crystal; case; functional; remark; reaction energy (electronic) [eV]; ΔG at 200 °C with each gas at 1 bar [eV]; ΔG at 300 °C with each gas at 1 bar [eV]; ΔG at 400 °C with each gas at 1 bar [eV]
reaction IrCl(CO)3(g) + SiH3CH3(g) → IrSi(s) + 3 CO(g) + H2(g) + CH3(g) + HCl(g); -; optB88-vdW//rev-vdW-DF2; this method missed its lab check, putting depositions too far uphill; 2.74; -0.05; -0.57; -1.08
the reaction Ru(PF3)5(g) + 15/2 N2H4(g) → Ru(s) + 15/2 N2(g) + 5 PH3(g) + 15 HF(g); -; rev-vdW-DF2; this method missed its lab check, putting depositions too far uphill; 7.72; -8.24; -11.00; -13.79
reaction Rh(acac)(cod)(g) + 23/4 HCHO(g) → Rh(s) + 27/4 CH2CO(g) + CO(g) + 17/4 CH4(g); acac: acetylacetonate, cod: 1,5-cyclooctadiene; optB88-vdW//rev-vdW-DF2; this method missed its lab check, putting depositions too far uphill; 1.80; -3.10; -4.01; -4.91
reaction 3/2 [RhCl(CO)2]2(g) + 11/2 SiH3N(CH3)2(g) → Rh3Si4(s) + 11/2 CH3NCH2(g) + 3/2 SiCl2(g) + 6 CO(g) + 11 H2(g); -; rev-vdW-DF2; this method missed its lab check, putting depositions too far uphill; 7.01; -5.12; -7.28; -9.46
reaction 3 [Al(N(CH3)2)3]2(g) + Ru(CO)4(g) → RuAl6(s) + 9 HN(CH3)2(g) + 9 CH3NCH2(g) + 4 CO(g); -; rev-vdW-DF2; this method missed its lab check, putting depositions too far uphill; 20.59; 5.13; 2.17; -0.76
reaction [AlH(CH3)2]2(g) + 1/2 [NiCl2]2(g) → Ni(s) + Al(CH3)3(g) + Al(CH3)Cl2(g) + H2(g); -; RPBE//rev-vdW-DF2; this method missed its lab check, putting depositions too far uphill; -2.22; -3.18; -3.36; -3.55
reaction Mo(CH2CHCH2)Cp(CO)2(g) + 3 CH3CH2OH(g) → Mo(s) + 8/3 CH3CHCH2(g) + 3 CH3CHO(g) + 2 CO(g); -; RPBE//rev-vdW-DF2; this method missed its lab check, putting depositions too far uphill; 2.14; -1.36; -2.01; -2.64
reaction 1/2 TiSi2(s) + SiH2I2(g) → 2 Si(s) + 1/2 TiI4(g) + H2(g); -; optB88-vdW//rev-vdW-DF2; this method missed its lab check, putting depositions too far uphill; -0.55; -0.74; -0.78; -0.82
the reaction Ir(MeCp)(cod)(g) + 9/4 CH3OH(g) → Ir(s) + 7 C2H4(g) + 9/4 CO(g); cod: 1,5-cyclooctadiene; rev-vdW-DF2; this method missed its lab check, putting depositions too far uphill; 5.24; -0.29; -1.32; -2.33
reaction Pt(CH3)3Cp(g) + SiH4(g) → PtSi(s) + CpH(g) + 3/2 C2H4(g) + 3 H2(g); -; RPBE//rev-vdW-DF2; this method missed its lab check, putting depositions too far uphill; -1.23; -3.56; -3.97; -4.39
reaction PtSi(s) + Pt(CH2CHCH2)2(g) → Pt2Si(s) + 7/2 C(s) + 5/2 CH4(g); -; rev-vdW-DF2; this method missed its lab check, putting depositions too far uphill; -4.88; -5.68; -5.83; -5.97
the reaction 2 Ir(acac)(CO)2(g) + 11 AlH3(N(CH3)3)(g) → Ir2Al9(s) + 2 AlH2(acac)(g) + 11 N(CH3)3(g) + 4 CO(g) + 29/2 H2(g); acac: acetylacetonate; r2SCAN+rVV10//rev-vdW-DF2; this method missed its lab check, putting depositions too far uphill; -5.38; -17.16; -19.42; -21.69
the reaction 8 Al(CH3CH(CH2)CH3)3(g) + 1/2 [Ta(CH3O)5]2(g) → Al3Ta(s) + 5 Al(CH3CH(CH2)CH3)2(CH3O)(g) + 14 CH3C(CH2)CH3(g) + 7 H2(g); -; RPBE//rev-vdW-DF2; this method missed its lab check, putting depositions too far uphill; 5.03; -9.61; -12.24; -14.87
the reaction Ru(EtCp)2(g) + 3/2 SiH3Cl(g) → RuSi(s) + 2 cyclo[C(CHCH3)CHCHCHCH](g) + 1/2 SiHCl3(g) + 3 H2(g); -; r2SCAN+rVV10//rev-vdW-DF2; this method missed its lab check, putting depositions too far uphill; 1.25; -1.15; -1.58; -2.00
reaction 13/3 Al(CH3)3(g) + TiI4(g) + 13/2 H2(g) → Al3Ti(s) + 4/3 AlI3(g) + 13 CH4(g); -; rev-vdW-DF2; this method missed its lab check, putting depositions too far uphill; -9.45; -8.58; -8.62; -8.62
the reaction Cu(acac)2(g) + 4 AlH3(N(CH3)3)(g) → CuAl2(s) + 2 AlH2(acac)(g) + 4 N(CH3)3(g) + 4 H2(g); acac: acetylacetonate; RPBE//rev-vdW-DF2; this method missed its lab check, putting depositions too far uphill; -4.34; -7.57; -8.19; -8.82
the reaction 4 Al(CH3)3(g) + 1/2 [ScI3]2(g) → Al3Sc(s) + AlI3(g) + 6 C2H6(g); -; optB88-vdW//rev-vdW-DF2; this method missed its lab check, putting depositions too far uphill; -2.74; -2.41; -2.43; -2.43
the reaction Ni(iPr-amd)2(g) + 2 SiH3N(CH3)2(g) → NiSi2(s) + 2 CH3CH(CH3)NC(CH3)NC(CH3)CH3(g) + 2 CH3NCH2(g) + 5 H2(g); iPr-amd: N,N'-diisopropylacetamidinate; RPBE//rev-vdW-DF2; this method missed its lab check, putting depositions too far uphill; 1.51; -3.25; -4.07; -4.90
reaction Ni(PF3)4(g) + Al(CH3)3(g) → NiAl(s) + 4 PF3(g) + 3/2 C2H6(g); -; r2SCAN+rVV10//rev-vdW-DF2; this method missed its lab check, putting depositions too far uphill; 0.33; -2.01; -2.46; -2.90
reaction Ru(acac)3(g) + Al(CH3)3(g) → RuAl(s) + Hacac(g) + 3/2 CH3CCC(CH3)O(g) + CH3CHO(g) + 3/2 CO(g) + 1/2 H2(g) + 2 CH4(g); Hacac: acetylacetone (enol), acac: acetylacetonate; RPBE//rev-vdW-DF2; this method missed its lab check, putting depositions too far uphill; 1.38; -3.13; -3.98; -4.82
reaction TiF4(gas) + 4 SiH4(gas) ⟶ TiSi2(solid) + 2 SiF2(gas) + 8 H2(gas); -; rev-vdW-DF2; this method missed its lab check, putting depositions too far uphill; 1.43; -1.61; -2.18; -2.77
the reaction Ti(N(CH3)2)4(g) + Al(CH3)3(g) + 7/2 H2(g) → TiAl(s) + 4 HN(CH3)2(g) + 3 CH4(g); -; r2SCAN+rVV10//rev-vdW-DF2; this method missed its lab check, putting depositions too far uphill; -1.32; -1.55; -1.73; -1.88
gas-to-solid reaction forming one NbSi2(s) from NbF5(g) and 13/2 SiH2I2(g), with 5/4 SiF4(g), 13/4 SiI4(g) and 13/2 H2(g) as by-products; -; optB88-vdW//rev-vdW-DF2; this method missed its lab check, putting depositions too far uphill; -3.25; -4.36; -4.56; -4.77
gas-to-solid reaction forming one MoSi2(s) from MoF5(g) and 13/2 SiH3Cl(g), with 5/4 SiF4(g), 13/4 SiCl2(g) and 39/4 H2(g) as by-products; -; RPBE//rev-vdW-DF2; this method missed its lab check, putting depositions too far uphill; -2.35; -6.14; -6.84; -7.55